* Te3SeO8 (C2, No. 5): PBEsol (remark: doubtful: the cell and its end members may not have kept one structure) formation energy referenced to the P41212 phases of TeO2 and SeO2 2.342 meV/atom